DFT results

HfCo₂ (No. 227), (001) in-plane biaxial strain of -0.5% by MACE-MPA-0 (machine-learned potential) => strain-induced change in total energy 0.440 meV per atom, mean in-plane stress σ_∥ (positive = tensile) -1.044 GPa
Ba₂SrHf₃O₉ (No. 123) by DFT-PBEsol (remark: doubtful) => hole eff. mass (directional harmonic avg.) 1.262 m₀
LaPtBi (No. 216), with the lattice vectors of LuPtBi by WC (remark: doubtful: the gap is so narrow that the bands may be crossed or inverted) => computed min. direct gap 0.074 eV
HgMgSe₂ (No. 156), P3m1 site ordering, fraction of unlike pairs = 12% by MS2 (remark: doubtful: it includes the strain energy of another functional's geometry) => total energy with respect to the P63mc-ordered phase -2.745 meV per atom
zinc-blende ZnS by PBEsol+D3(BJ) => computed energy band gap 2.51 eV; vs experiment: band gap = 3.68 eV (cubic, 298 K)
Na₂Zn₂CSe (No. 99), +3% axial strain along [110] at fixed cross-section by HSE06@PBE => computed energy band gap 1.06 eV
Si₂GeSn (No. 115), uniaxial strain ∥ [110]: +1.6% by GFN1-xTB (tight binding) => volume per atom 25.1 Å^3/atom
Li₆ZnS₄ (No. 186) by PET-OMAD-S (machine-learned potential) => VRH shear modulus G 12.90 GPa, Hill-averaged Young's modulus 34.91 GPa, elastic stiffness c11 56.85 GPa, elastic stiffness c12 42.06 GPa, elastic stiffness c13 20.35 GPa, elastic stiffness c33 77.30 GPa